Calculated properties

Task: estimate the PET-OMat-S (machine-learned potential) result for InAlSb$_{2}$ [No. 160].
Answer: bulk modulus K 43 GPa

Task: estimate the mBJ result for Al$_{2}$SbP [No. 160] (Pm-type order, 50% pairs of dissimilar atoms).
Answer: calculated E$_{g}$ 1.1 eV